compound, symmetry, system, functional, remark, Franck–Condon relaxation energy in charge state 0 after a vertical transition from charge state -1 [eV], "Huang–Rhys factor for lattice relaxation after the charge-state change -1 → 0, evaluated in charge state 0", effective harmonic phonon energy of the q = 0 potential energy curve in the 0/-1 configuration coordinate diagram [meV], Franck–Condon relaxation energy in charge state -1 after a vertical transition from charge state 0 [eV], "Huang–Rhys factor for lattice relaxation after the charge-state change 0 → -1, evaluated in charge state -1", effective harmonic phonon energy of the q = -1 potential energy curve in the 0/-1 configuration coordinate diagram [meV]
diamond cubic Si, Fd-3m, "Zn on Si's site next to interstitial C, net spin 0 μB at charge 0 and 1 μB at charge -1, in a metastable form at charge -1", r²SCAN, it has rearranged away from the named sites; the same atoms are lower as another defect; one charge would lose its carrier to a band; such values missed their lab check, 0.08, 7.9, 10, 0.07, 6.9, 11